First-principles data

1. Ru in P63/mmc, free-standing 1.71 nm thick (0001) film, 8 atomic layers, with 7.9 H atoms/nm² adsorbed in an ordered layer on the top face, 300 K, current along [1-100]: RPBE on rescaled r²SCAN geometries (remark: not checked against measurements) G_ball/W (ΔEF = -0.2 eV) 30.6 G₀/nm, G_ball/W (ΔEF = -0.1 eV) 30.7 G₀/nm, G_ball/W (ΔEF = +0.1 eV) 31.0 G₀/nm, G_ball/W (ΔEF = +0.2 eV) 33.1 G₀/nm
2. Cu in Fm-3m, free-standing 1.39 nm thick (110) film, 11 atomic layers, 300 K, current along [1-10]: DFT-r2SCAN (remark: not checked against measurements) conductance per unit width in the ballistic limit 21.2 G₀/nm, ballistic Landauer conductance per cross-sectional area G/A 1.18 ×10¹⁵ S/m², Sharvin conductance per unit area relative to the bulk value 1.01, bulk-normalized conductivity (CRTA, same τ as bulk) 0.990
3. iridium (Ir) in Fm-3m, free-standing (111) nanofilm (thickness 1.11 nm), 5-atomic-layer slab, ordered N adsorption on the top side at a coverage of 7.8 × 10¹⁴ atoms/cm², conduction along [1-21] at 300 K: PBEsol on rescaled r²SCAN geometries (remark: not checked against measurements) conductance per unit width in the ballistic limit 21.4 G₀/nm, ballistic Landauer conductance per cross-sectional area G/A 1.50 ×10¹⁵ S/m², Sharvin conductance per unit area relative to the bulk value 0.739, bulk-normalized conductivity (CRTA, same τ as bulk) 0.501, ballistic conductance relative to the clean film along the same crystal direction 0.838
4. Mo in Im-3m, free-standing 0.46 nm thick (111) film, 5 atomic layers, 300 K, current along [1-21]: PBEsol on rescaled r²SCAN geometries (remark: not checked against measurements; very sensitive to the Fermi level) conductance per unit width in the ballistic limit 1.73 G₀/nm, ballistic Landauer conductance per cross-sectional area G/A 0.296 ×10¹⁵ S/m², Sharvin conductance per unit area relative to the bulk value 0.231, bulk-normalized conductivity (CRTA, same τ as bulk) 0.0861
5. molybdenum phosphide (MoP) in P-6m2, free-standing (0001) nanofilm (thickness 0.8 nm), 5 atomic layers, Mo-terminated on both sides, ordered H adlayer of 5.5 atoms/nm² on the top surface, T = 300 K, transport along [11-20]: PBEsol + non-self-consistent spin-orbit coupling on rescaled r²SCAN geometries (remark: not checked against measurements; functionals differ widely on its moments) G_ball/W (ΔEF = -0.2 eV) 7.43 G₀/nm, G_ball/W (ΔEF = -0.1 eV) 8.17 G₀/nm, G_ball/W (ΔEF = +0.1 eV) 5.80 G₀/nm, G_ball/W (ΔEF = +0.2 eV) 4.98 G₀/nm
6. rhodium (Rh) in Fm-3m, free-standing (110) nanofilm (thickness 0.4 nm), 3-layer slab at 300 K, current in the [001] direction: RPBE on rescaled r²SCAN geometries (remark: not checked against measurements; functionals differ widely on its moments) conductance per unit width in the ballistic limit 7.29 G₀/nm, ballistic Landauer conductance per cross-sectional area G/A 1.38 ×10¹⁵ S/m², Sharvin conductance per unit area relative to the bulk value 0.594, bulk-normalized conductivity (CRTA, same τ as bulk) 0.325, percentage of ballistic conductance carried by majority-spin electrons 59 %
7. cobalt aluminide (CoAl) in Pm-3m, free-standing (111) nanofilm (thickness 1.22 nm), 15-atomic-layer slab, Al termination on both surfaces, 300 K, current ∥ [10-1]: DFT-PBEsol (remark: not checked against measurements) G_ball/W (ΔEF = -0.2 eV) 9.86 G₀/nm, G_ball/W (ΔEF = -0.1 eV) 9.82 G₀/nm, G_ball/W (ΔEF = +0.1 eV) 7.53 G₀/nm, G_ball/W (ΔEF = +0.2 eV) 7.16 G₀/nm